First-principles data

| compound | system | theory | remark | quadrupole coupling C_Q of ⁷¹Ga [MHz] |
|---|---|---|---|---|
| a-InGaZnO<sub>4</sub> model prepared by cooling at 3 K/ps | Ga atom (bonded to 5 O at 1.86 to 2.29 Å), undefected host, quenched structure no. 1 | HSE06 on r²SCAN geometries | such values missed their lab check; a learned potential made the glass | 14.0 |